Simulation summary

Compound	Space group	System	Functional	Result
TiRh4Zn2Al	No. 123	V_Ti× defect, 32-atom cell, from the pure elements	DFT-PBEsol	defect formation energy 4.53 eV
Fe3CoAl4	No. 123	Pb_Al defect (next to 4 Co and 4 Fe), 1 in 16	DFT-PBEsol	lattice constant a 2.866 Å; lattice constant c 11.44 Å; mean distance from the doped site to its 8 nearest neighbours 2.561 Å; change in volume per atom 2.616 %